Calculated properties

| Compound | Space group | Case | Functional | Remark | O 1s binding energy shift relative to defect-free bulk in the initial-state approximation (single atom 2.7 Å from the defect centre) [eV] | O 1s binding energy shift from the defect-free crystal in the initial-state approximation, for one atom 2.9 Å from the defect centre (lower value of 2 site types at this distance) [eV] | Initial-state O 1s core-level binding energy shift relative to the pristine crystal for an atom 2.9 Å from the defect center (higher value of 2 inequivalent site types at that distance) [eV] | O 1s binding energy shift relative to defect-free bulk in the initial-state approximation (single atom 3.0 Å from the defect centre) [eV] | O 1s binding energy shift relative to defect-free bulk in the initial-state approximation (single atom 3.2 Å from the defect centre) [eV] | Initial-state O 1s core-level binding-energy shift relative to the perfect crystal, averaged over 2 atoms 3.3 Å from the defect center [eV] |
|---|---|---|---|---|---|---|---|---|---|---|
| monoclinic ZrO₂ | P2₁/c | C replacing O complexed with C replacing O (C_O–C_O), defect charge 0, O sites with CN = 4 (host O–Zr 2.15–2.27 Å) and CN = 3 (host O–Zr 2.05–2.16 Å) | r²SCAN | such values missed their lab check | -0.20 | -0.14 | -0.06 | -0.03 | 0.09 | 0.03 |